First-principles data

At the MACE-MPA-0+D3(BJ) (machine-learned potential) level, V$_\text{O}$[0] in BCT-zinc oxide (under +3% of biaxial strain in the (001) plane, 32-atom cell, O-rich) shows a defect formation energy of 4.3 eV. According to r²SCAN+D3(BJ)-ATM, a neutral Te-on-Cd antisite (site 2 of 3) in MgCd3HgTe5 in Imm2 (30-atom cell, from the pure elements) (remark: doubtful: it includes the strain energy of another functional's geometry) has a defect formation energy of 2.3 eV. According to PBE, a neutral In antisite on the Al site in ordered In₀.₂₅Ga₀.₂₅Al₀.₅N in #111 (32-atom cell, from the pure elements) has a defect formation energy of 3.2 eV. According to SevenNet-l3i5+D3(BJ) (machine-learned potential), a neutral K vacancy in KCaCO3F in P-6m2 (28-atom cell, from the pure elements) has a defect formation energy of 4.4 eV. According to MACE-MPA-0 (machine-learned potential), V$_\text{N}$[0] (4-fold site) in CdSiN$_{2}$ in R3m (28-atom cell, from the pure elements) has a defect formation energy of -0.5 eV. At the PBE level, a neutral Ge interstitial in GeSi11 in P3m1 (48-atom cell, Si-rich) (remark: doubtful: it includes the strain energy of another functional's geometry) shows a defect formation energy of 2.7 eV. At the PBEsol level, V$_\text{Cs}$[0] (8-fold site) in Cs$_{3}$NbO$_{8}$ in I$\bar{4}$2m (48-atom cell, from the pure elements) shows a defect formation energy of 3.7 eV. According to PBE, V$_\text{Si}$[0] (site 2 of 2) in R8 silicon (under -1% of biaxial strain in the (0001) plane, 32-atom cell, from the pure elements) (remark: doubtful: it includes the strain energy of another functional's geometry) has a defect formation energy of 2.1 eV.